According to DFT-r2SCAN, Ba4Si4O11 (space group No. 4) has a cell volume per atom of 16.6 Å³ per atom. At the DFT-r2SCAN level, Cs2AgIn3Te6 (space group No. 15) shows a cell volume per atom of 41.0 Å³ per atom. According to DFT-r2SCAN, TlYO3 (space group No. 165) has a cell volume per atom of 14.9 Å³ per atom. At the DFT-r2SCAN level, Ge3Ir2Te3 (space group R-3) shows a cell volume per atom of 22.9 Å³ per atom. At the DFT-PBEsol level, YSc4N4 (space group I4/m) shows a cell volume per atom of 13.2 Å³ per atom. According to DFT-r2SCAN, VMo2C2 (space group No. 166) has a cell volume per atom of 11.0 Å³ per atom. According to DFT-r2SCAN, Sc8MoB12O3 (space group No. 164) has a cell volume per atom of 10.1 Å³ per atom. According to DFT-r2SCAN, NiPtPb2 (space group No. 164) has a cell volume per atom of 20.5 Å³ per atom.